Zr₂Cu₃Zn in No. 194 by DFT-r2SCAN => ratio of absorption cross-section to particle volume for a small sphere suspended in water at wavelengths of 400 to 700 nm 18 μm²/μm³, ratio of absorption cross-section to particle volume for a small sphere suspended in water at wavelengths of 700 to 1350 nm 4.3 μm²/μm³
C₉H₁₁Cu₂N₁₅ in No. 2 by r²SCAN+rVV10 => C45 2.4 GPa, C46 -3.8 GPa, C56 -1.2 GPa
PtBr₂Cl₆ in No. 15 by r²SCAN+rVV10 => cell volume per atom 26.4 Å³/atom
Y₄Ni₂C₅ in No. 25 by DFT-r2SCAN => cell volume per atom 14.2 Å³/atom
Mg₆NiMnO₈ in No. 123 by r²SCAN+U => electron eff. mass (ab plane) 2.1 m0
(O₂)Zn₂F₆ in No. 13 by DFT-HSE06 => largest absolute integrated magnetization in any O atomic sphere 0.30 Bohr magnetons, largest absolute integrated magnetization in any F atomic sphere 0.20 Bohr magnetons, largest absolute integrated magnetization in any Zn atomic sphere 0.15 Bohr magnetons
LiRhF₆ in No. 148 by DFT-r2SCAN => K/μ 1.19, longitudinal wave speed cL 3.47 km/s, transverse sound velocity 2.18 km/s, average elastic wave velocity vm 2.40 km/s, Debye characteristic temperature 313 K, glass limit of κ_lat 0.83 W m-1 K-1
ScTe₄ in No. 124 by r²SCAN+rVV10 => 3d-projected local density of states at the Fermi level per eV per scandium atom 0.32, 5s-projected local density of states at the Fermi level per eV per tellurium atom 0.015, 5p-projected local density of states at the Fermi level per eV per tellurium atom 0.34
CdZrCl₆ in No. 162 by DFT-r2SCAN => Eg (r2SCAN, no SOC) 3.63 eV
ZnMnO₃ in No. 62 by r²SCAN+U => magnetic moment on the manganese atom 2.64 Bohr magnetons
Cs₂SrCu₂Cl₆ in No. 12 by r²SCAN+rVV10 => ΔHf -1.86 eV atom⁻¹
Nd₅As₄O₁₂Cl₃ in No. 13 by DFT-r2SCAN => ΔHf -2.68 eV atom⁻¹